Calculated properties

In the lab, InTe (tetragonal, I4/mcm) shows an electron mass of 0.09 m_e. Calculations on indium monotelluride (InTe) (P-6m2) with SCAN yield a conduction-band effective mass of 0.08 m_e.
Calculations on a nanosheet of Bi3SbSeTe5 (Cm) (3 monolayers) with r2SCAN+D3(BJ) yield a reciprocal of the direction-averaged inverse hole effective mass of 0.303 m_e.
With PBE, we obtain for a substitutional Ga impurity at the Al site in SrAl2Si2 (P-3m1) (substituted fraction x = 1/12) a substitution energy E_sub of 0.21 eV.
Calculations on a substitutional Br impurity at the Se site in SiSeS (Pban) (substituted fraction x = 1/16) with PBE+D3(BJ) yield a substitution energy E_sub of 0.73 eV.
With r2SCAN+D3(BJ), we obtain for ZnSnAl4O8 (C2/m) a calculated largest energy gap near the Fermi level of 1.615 eV and a calculated highest occupied to lowest unoccupied eigenvalue gap of 0.788 eV.
Calculations on a substitutional Fe impurity at the Ni site in L10 CoNi (25% Fe substitution) with PBEsol yield a density of states within about 0.4 eV of the Fermi energy of 1.100 states/eV per atom, a degree of spin polarisation around E_F of -60.39 %, a total spin magnetic moment of the cell of 10.92 μ_B and a largest single-site spin moment (m_max) of 2.524 μ_B.
Calculations on Hf2ZrTi2S10 (C2) with MACE-MPA-0+D3(BJ) (machine-learned potential) yield a min. optical phonon freq. at Γ (imag. as negative) of 46.41 cm⁻¹.
Calculations on Si2GeO6 (C222) with PBEsol (remark: doubtful) yield a reciprocal of the direction-averaged inverse hole effective mass of 2.996 m_e.
Calculations on the (11-20) surface of Sn3SSeTe (P3m1) (8.5 Å film) with optB86b-vdW yield an ionization potential (IP) of 4.66 eV.
Calculations on a substitutional As impurity at the Se site (next to 3 Hf) in a sheet of Hf3VSe8 (12.5% As substitution) with optB88-vdW yield a vacuum work function of 5.76 eV.
With optB88-vdW, we obtain for O substituting for N (next to 4 Ga) in Ga2AlN3 (P3m1) (under +4.5% of biaxial strain in the (0001) plane ({111} on the underlying cubic axes), 1 in 12) (remark: doubtful: it includes the strain energy of another functional's geometry) a substitution energy E_sub of -0.78 eV.
Calculations on the (110) surface of MgCdSe2 (Pmn21) (7.6 Å film) with PBEsol yield a mean nearest-neighbour distance of 2.479 angstrom, an extent of the slab's atomic coordinates along the surface normal of 6.939 angstrom and a minimum interatomic distance of 2.390 angstrom.
Calculations on MgY2NiAg (Cmmm) with LDA yield a mean atomic volume of 20.7 A^3/atom.
With r2SCAN+rVV10, we obtain for Ga4AlB3N4As4 (P3m1) (remark: doubtful: it includes the strain energy of another functional's geometry) a formation energy from the elements of -0.32 eV per atom.
Calculations on a neutral B interstitial in merenskyite (palladium ditelluride) (27-atom supercell, Te-rich conditions) with MACE-MPA-0 (machine-learned potential) yield a defect formation enthalpy ΔH_f of 1.92 eV.
With PBEsol, we obtain for PdIn2(010) surface (I4/mmm) (9.1 Å slab) a vacuum work function of 4.37 eV.
Calculations on GaAlS3 (Cc) with r2SCAN yield a formation energy from the elements of -1.04 eV per atom.
With LDA, we obtain for Y2Sc2InN5 (C2/m) a unit-cell parameter a of 10.73 angstrom, a b of 3.278 angstrom, a lattice parameter c of 8.041 angstrom, a mass density of 6.061 g/cm³, a mean nearest-neighbour distance of 2.264 angstrom and a β (conventional cell) of 118.7 degrees.
With PBE+D3(BJ), we obtain for Nb2Mo2S5Se3 (P3m1) a formation energy from the elements of -0.94 eV per atom.
With PBEsol, we obtain for In4GaAlP6 (P1) a calculated largest energy gap near the Fermi level of 0.964 eV and a calculated highest occupied to lowest unoccupied eigenvalue gap of 0.964 eV.
With LDA, we obtain for the (010) surface of CuIn2 (C2/m) (3.5 Å film) (remark: doubtful: it includes the strain energy of another functional's geometry) a surface energy γ of 0.73 J/m2.
With PBE+D3, we obtain for a nanosheet of Ga2TeSe (Cm) (3 monolayers) (remark: doubtful) an electron affinity χ of 4.06 eV.
With PBE, we obtain for a substitutional P impurity at the Te site in Mo2S2SeTe (P3m1) (substituted fraction x = 1/4) (remark: doubtful) a total spin magnetic moment of the cell of 0.000 μ_B and a largest single-site spin moment (m_max) of 0.000 μ_B.
With r2SCAN, we obtain for Si3Ge5 (P-43m) a formation energy from the elements of 0.01 eV per atom.